According to HSE06 hybrid DFT, monoclinic As$_{2}$Sc$_{3}$Se in #15 has a theoretical band gap E$_{g}$ of 0.00 eV.

According to HSE06 hybrid DFT, the (100) face of tetragonal GaRhSr in #129 (13.1 Å film) has a theoretical band gap E$_{g}$ of 0.00 eV.

At the HSE06 hybrid DFT level, the (110) face of tetragonal Au$_{2}$BaInSn in #129 (4.9 Å film) shows a theoretical band gap E$_{g}$ of 0.00 eV.

According to DFT (PBEsol), the (110) face of monoclinic AlLa$_{2}$Si in #11 (10.0 Å film) has a theoretical band gap E$_{g}$ of 0.00 eV.